Computed values

| formula | space group | system | method | remark | result |
|---|---|---|---|---|---|
| ordered inverse spinel Zn2SnO4 | P4122, No. 91 | interstitial chlorine atom | HSE06 hybrid DFT | a lower state may be missing; a charge may not be stable; a further charge may be stable; this method missed its lab check | highest stable charge 1 e |
| near-interface Si dangling bond backed by three Si, Al2O3 on Si(001) | - | 0.5 Å into the Si from interface 2, the lower (001) face of Si against Al2O3, total charge +1, reaction: Si-H + H on an anion → bare Si + H2 | HSE06 + transition-state theory with a kT/h prefactor | one path at one site in one model; this method missed its lab check | log10 of the zero-point-corrected forward rate per second (at 125 °C) -10.5; log10 of the zero-point-corrected forward rate per second (at 400 °C) -0.7; log10 of the zero-point-corrected reverse rate per second (at 125 °C) 9.2; log10 of the zero-point-corrected reverse rate per second (at 400 °C) 11.0 |